{"compound": "4H-SiC", "space_group": "P63mc", "system": "Al on Si's site next to P on Si's site, in its lowest form at each charge", "method": "hybrid DFT (HSE06)", "remark": "not checked against measurements", "defect relaxation volume for q = 0 [Å³]": 0.8, "slope of the defect formation energy versus biaxial strain in the (001) plane (tensile positive) for charge state 0 [meV/%]": -30, "strain sensitivity of the defect formation energy under [100] uniaxial tensile stress, signed minimum over orientations (q = 0) [meV/%]": -19, "rate of change of the formation energy with uniaxial-stress tensile strain along [100], q = 0, highest value over orientations [meV/%]": -8}
{"compound": "O vacancy near the interface of orthorhombic HfO2(100) on amorphous Al2O3", "system": "5.8 Å into the orthorhombic HfO2 from interface 2, at a site bonded to 3 Hf", "method": "HISS", "remark": "one site in one model; the same calculation in HSE06 missed its lab check", "effective correlation energy U_eff at charge state +1 [eV]": 0.51, "effective correlation energy U_eff at charge state 0 [eV]": 1.41, "effective correlation energy U_eff at charge state -1 [eV]": -0.08}
{"compound": "periclase (MgO)", "system": "Sc substituting for Mg (ScMg), net spin 0 μB at charge +1 and 1 μB at charge 0", "method": "hybrid DFT (HSE06)", "remark": "from an extrapolated curve; such values missed their lab check", "ΔE_rel at q = 0, initial geometry q = +1 [eV]": 1.28, "S (q = 0, from the q = +1 geometry)": 16}
{"compound": "TaB2", "space_group": "P6/mmm", "system": "Hf substituting for Ta (HfTa)", "method": "DFT (r2SCAN)", "remark": "not checked against measurements; the ideal crystal is unstable in this method", "solution energy of Hf relative to bulk Hf and bulk Ta [eV]": -1.23}
{"compound": "the reaction Co(tmeda)Cl2* → Co(CH3N(CH3)CH2CHN(CH3)CH3)Cl2* + H* on Si-terminated CoSi2(111) precovered with 8.1 H per nm²", "system": "1.49 nm² cell, tmeda: tetramethylethylenediamine", "method": "RPBE//rev-vdW-DF2", "remark": "the layer has a lower arrangement that the search missed; the barrier may be too low, as DFT didn't follow the whole path; the clean surface was searched harder than the layer; the clean surface's value is doubtful", "ETS(covered) − ETS(clean), both relative to the gas phase [eV]": 0.56}
{"compound": "reaction Ru(cod)(CO)3* + O* → Ru(cyclo[CCH2CH2CHCHCH2CH2CH])(CO)3* + OH* on Ru(0001)", "system": "cod: 1,5-cyclooctadiene", "method": "harmonic transition-state theory on optB88-vdW//rev-vdW-DF2", "remark": "the same calculation in rev-vdW-DF2 missed its lab check on barriers; a ligand is bound by another atom than usual; an adsorbate's ring lies on the surface, and has nearly left its metal; only an estimate, as no saddle converged", "log10 of the site-normalized backward rate constant in s⁻¹ at unit coverages, 300 °C": -0.6}
{"compound": "AlN(0001) surface with three F atoms per four surface Al atoms", "system": "C atom (bonded to H and 2 C; C-C 1.41 Å; one of 4 alike) of intact adsorbed aniline, coverage 1.00 per nm²", "method": "PBEsol ΔSCF on r2SCAN+rVV10 geometries", "remark": "not checked against measurements; the slab has an unscreened polarization field; a bond of the surface opens", "core-level C 1s binding-energy shift relative to C bonded to H and 2 C in gaseous aniline, a mean over 4 such atoms [eV]": 1.19}
{"compound": "β-Si3N4(0001) with 6.0 NH2 and 6.0 NH per nm²", "system": "band of the bend of NH bonded to Hf and N (mixed with the twist of NH2 bonded to Hf and N; one mode per cell) at the reacting site after the step N-HfCl3* + N2H4 → N-HfCl2(NHNH2)* + HCl (earlier: HfCl4 binds at N-H and loses Cl as HCl), 1.5 nm² cell", "method": "rev-vdW-DF2", "remark": "such values missed their lab check in r2SCAN+rVV10; the product may have lower forms", "harmonic normal-mode frequency [cm^-1]": 1329}
{"compound": "bare TiO2 rutile (110) surface", "system": "surface Ti atom (bonded to 4 O, and to 2 F of the adsorbate; 1.2 Å below the adsorbate-free surface's top heavy atom; Ti-O 1.82 to 2.00 Å, Ti-adsorbate F 1.87 to 2.13 Å) beside reacted MoF6 (split into F4MoO (with O from the slab, on O and Ti) and 2 × F (on Ti)), coverage 0.87 per nm²", "method": "PBEsol ΔSCF on r2SCAN+rVV10 geometries", "remark": "its lab check passed, but had no case like this; its calibration, in a metal, may not carry over; other products may be lower; less sure, as electrons probably drifted into a level that the hole pulls down; less sure for a transition metal in a compound", "Ti 2p3/2 core-level binding energy (CLBE, from the surface's pre-adsorption vacuum level, aligned to one measured peak) [eV]": 463.76}
{"compound": "amorphous In-Ga-O with In:Ga = 1:5", "system": "O atom (bonded to 2 Ga at 1.82 to 1.85 Å), defect-free, quenched sample 5", "method": "DFT (r2SCAN)", "remark": "such values missed their lab check; a learned potential made the glass", "¹⁷O C_Q [MHz]": 5.65, "electric field gradient asymmetry parameter": 0.47}
{"compound": "isolated Pb atom on free-standing monolayer 1H-MoS2 with one ring bounded by three vacant S columns", "method": "HSE06+rVV10 on r2SCAN+rVV10 geometries", "remark": "not checked against measurements; leaving the opening costs more", "Eb for penetration through the sheet, from the landing site [eV]": 1.87}
{"compound": "CuAl2", "space_group": "I4/mcm", "system": "random substitution of aluminum by argon, 6.2 per 100 lattice sites, or 9% of the Al sites", "method": "DFT (PBEsol)", "remark": "the lattice partly rebuilt itself on relaxing; a cell changed shape, which a film might not allow; not fully relaxed", "density [g cm⁻³]": 4.23, "relative volume difference from the pristine crystal with the same number of sites (uncertain by 0.5 percentage points or more) [%]": 8.4}